Simulation summary

Formula & Space group & Functional & Remark & Formation energy per atom [eV/atom] & expt. \\
\hline
monoclinic In$_{2}$Ga$_{2}$PSbAs$_{2}$ & Pm, monoclinic & AM05 & - & -0.19 & - \\
monoclinic Ge$_{4}$S$_{7}$O & Cm, monoclinic & rVV10 & - & -0.39 & - \\
ReO3-type CaHfF$_{6}$ & - & TM & - & -3.91 & - \\
chalcopyrite zinc tin nitride & I$\bar{4}$2d, tetragonal & optB88-vdW & - & -0.06 & - \\
rhombohedral Mg$_{2}$CdZnS$_{4}$ & R3m, rhombohedral & GGA-PBEsol & - & -1.01 & - \\
tetragonal Ta$_{3}$NbW$_{2}$ & P4/mmm, tetragonal & MS-PBEl & - & -0.06 & - \\
Rb2AuLiSe2 & C2/m & MS2 & doubtful: it includes the strain energy of another functional's geometry & -0.94 & - \\
rhombohedral Hf$_{2}$V$_{3}$Rh & R$\bar{3}$m, rhombohedral & r²SCAN & - & -0.38 & - \\
trigonal BGa$_{3}$Al$_{4}$N$_{8}$ & P3m1, trigonal & GGA-PBEsol & - & -0.98 & - \\
monoclinic Ba$_{2}$C$_{2}$Te & C2/m, monoclinic & HSE06 & - & -0.82 & - \\
tetragonal Hf$_{3}$RuGa$_{2}$ & P4/mmm, tetragonal & HSE06 & doubtful: it includes the strain energy of another functional's geometry & -0.49 & - \\
tetragonal AgCuTl$_{2}$S$_{4}$ & I$\bar{4}$2m, tetragonal & SevenNet-l3i5 (machine-learned potential) & - & -0.21 & - \\
hexagonal ScHf$_{2}$B$_{6}$ & P6/mmm, hexagonal & LDA & doubtful: it includes the strain energy of another functional's geometry & -1.13 & - \\
Li2RuZnC6N6 & Fm-3m & GGA-PBEsol & - & 0.13 & - \\
tetragonal BaAu$_{2}$Sn$_{2}$ & I4/mmm, tetragonal & r²SCAN & - & -0.60 & - \\
Hf2Ti3Ir & R-3m & GGA-PBEsol & - & -0.44 & - \\
rhombohedral Au$_{5}$In & R32, rhombohedral & BEEF-vdW & - & -0.07 & - \\
tetragonal Zr$_{3}$MoRu$_{2}$ & P4/mmm, tetragonal & LAK & doubtful: it includes the strain energy of another functional's geometry & -0.45 & - \\
tetragonal Ir$_{5}$CuAl$_{4}$ & P4/mmm, tetragonal & r²SCAN & - & -0.82 & - \\
monoclinic TaGeSi & C2/c, monoclinic & r²SCAN & - & -0.26 & - \\
triclinic K$_{4}$NiP$_{2}$S$_{8}$ & P$\bar{1}$, triclinic & r²SCAN & - & -1.01 & - \\
magnesium metagermanate ilmenite & - & r²SCAN+D3(BJ) & - & -2.45 & MgGeO3 (phase not stated): formation enthalpy -1208.3 kJ/mol (298 K) \\
tetragonal BeMgSn$_{2}$As$_{4}$ & I$\bar{4}$, tetragonal & r²SCAN & - & -0.32 & - \\
hexagonal Na$_{2}$Ag$_{2}$SeTe & P$\bar{6}$m2, hexagonal & r²SCAN & - & -0.65 & - \\
monoclinic MgZnCdSe$_{2}$Te & Cm, monoclinic & WC & - & -0.64 & - \\
monoclinic ZnWS$_{4}$ & C2/c, monoclinic & rVV10 & - & -0.52 & - \\
AuPd2Sn & P4/mmm & LDA & - & -0.38 & - \\
trigonal Ru$_{3}$AgNi$_{2}$ & P3m1, trigonal & GGA-PBEsol & - & 0.17 & - \\
triclinic Al$_{4}$S$_{4}$BrClI$_{2}$ & P1, triclinic & MACE-MPA-0+D3(BJ) (machine-learned potential) & - & -1.19 & - \\
MoAlB4 & P6/mmm & GGA-PBEsol & - & -0.21 & - \\
anti-Ruddlesden–Popper Ca$_{4}$Bi$_{2}$O & - & HSE06 & - & -1.62 & - \\
Hf2TaRu & P4/mmm & GGA-PBEsol & - & -0.30 & - \\